First-principles data

When I [No. 139] (at 4 GPa) is calculated with GAM, the average DOS within approximately ±0.2 eV of the Fermi level is 0.477 states/eV per atom and the Fermi velocity averaged over the Fermi surface is 12.56 10⁵ m/s.
When Pb2CdSnTe4 [No. 74] (Imma order with 62% unlike pairs) is calculated with DFT-r2SCAN, the total energy with respect to the Cmmm-ordered phase is -12.66 meV atom⁻¹.
When CaInSn4 [No. 71] is calculated with MACE-MPA-0 (machine-learned potential) (remark: doubtful: it relaxed to a cell whose proportions differ from the given one's by over 8%), the VRH shear modulus G is 9.31 GPa, the polycrystalline Young's modulus (Hill) is 25.74 GPa, the ν_VRH is 0.382, the polycrystalline P-wave velocity is 2.815 km/s, the shear sound speed (polycrystalline) is 1.229 km/s and the Θ_D (elastic) is 135.6 K.
When SrLi4Ge3 [No. 123] is calculated with SevenNet-0 (machine-learned potential) (remark: doubtful: it relaxed to a cell whose proportions differ from the given one's by over 8%), the ΔE_f is -0.34 eV/atom.
When WZrS2Se2 [No. 156] is calculated with rev-vdW-DF2, the atomic volume is 21.4 A^3/atom.
When Ag2SnSe2Te [No. 36] (at 1.5 GPa) is calculated with DFT-r2SCAN, the calculated lowest direct bandgap is 0.268 eV.
When Ba2Cu2HfS5 [C2/m] is calculated with DFT-PBEsol (remark: without LO-TO splitting), the highest-frequency Γ mode without LO–TO splitting is 342 1/cm.
We ran DFT-HSE06 on ordered HfTe0.25Se0.75 [No. 5] (+1.6% biaxial strain in the (010) plane) and found that its calculated energy gap is 0.00 eV.
When SeS [C2] is calculated with r2SCAN+D3(BJ) (remark: doubtful), the average electron effective mass is 0.70 m₀.
We ran SevenNet-l3i5 (machine-learned potential) on SrLa2SnO6 [R-3] and found that its ΔE_f is -2.77 eV/atom.
We ran RPA@PBEsol on Ti2Co3Al [No. 123] (remark: doubtful: it includes the strain energy of another functional's geometry) and found that its ΔE_f is -0.42 eV/atom.
When WMoIr2Co4 [No. 38] (+0.5% biaxial strain in the (001) plane) is calculated with DFT-PBEsol, the net spin moment is 0.17 Bohr magnetons per atom.